DFT results

| crystal | space group | case | functional | remark | result | expt. |
|---|---|---|---|---|---|---|
| 4H-SnS2 | - | isolated sheet, 3 layers | SevenNet-l3i5+D3(BJ) (machine-learned potential) | - | energy of cleavage 0.33 J m-2 | - |
| Al5P4As | R3m, rhombohedral | neutral missing aluminum atom (v_Al) (site 2 of 5), 70-atom cell | PBE | doubtful: the moment doesn't fit the electron count, so bands are partly filled on this k-mesh | computed largest gap near EF 0.870 eV; computed HOMO-LUMO energy gap ΔEHL 0.000 eV | - |
| CoCuGaAs | Pmn21, orthorhombic | (010) slab, 17.3 Å film | r2SCAN | - | surface energy σ 1.74 J m-2 | - |
| LiCaAlF6 | P312, trigonal | (11-20) slab, 7.5 Å film | PBEsol | - | CBM depth below vacuum 2.22 eV | - |
| Sc3InGaN5 | R3m, rhombohedral | - | HSEsol | - | computed energy gap 2.18 eV | - |
| hcp Cu | P63/mmc | (10-11) surface, 3.9 Å film | PBEsol+D3(BJ) | - | work function Φ 4.82 eV | Cu (Fm-3m): work function 4.48 eV (approximate, photoelectric threshold) |
| AlInN2 | R3m, rhombohedral | neutral missing nitrogen atom (v_N) (next to 1 Al and 3 In), 28-atom cell | PBEsol | - | mean outward NN displacement Δr around the defect -0.072 Å; largest displacement of a host atom 0.222 Å | - |
| CuPt-ordered InAlP2 | R3m, rhombohedral | - | PBE | - | a-axis length 4.048 Å; unit-cell edge length c 19.87 Å; crystallographic density Dx 3.599 g/cm3; average nearest-neighbor distance ⟨dNN⟩ 2.427 Å; minimum distance between any two atoms 2.369 Å | - |
| BN | P-6m2, hexagonal | isolated sheet, 2 layers | LDA | doubtful | E_vac − E_VBM 6.22 eV | - |
| ZnAl2S4 | Fd-3m | - | PBE | - | ΔHf -1.03 eV per atom | - |
| L12 Ni3In | - | - | PET-OMat-S (machine-learned potential) | - | volume per atom 13.0 Å³ per atom | - |
| Sb4SeTe5 | Cm, monoclinic | - | GLLB-SC | - | effective mass of electrons 0.16 m_e | - |